| Crystal | Case | Method | Remark | Effective coordination number of Si | Average length of bonds to Si [Å] | Effective coordination number of Hf | Average length of bonds to Hf [Å] | Effective coordination number of Zr | Average length of bonds to Zr [Å] |
|---|---|---|---|---|---|---|---|---|---|
| antipolar Pbca Hf0.5Zr0.5O2 with a cation-site Si fraction of 3.12% and an uncompensated O-site vacancy fraction of 3.12% | unstressed, disorder represented by a single Zr16Hf15SiO62 quasirandom cell | r²SCAN+rVV10 | an electronic state is unsure | 3.0 | 1.727 | 6.8 | 2.133 | 6.5 | 2.143 |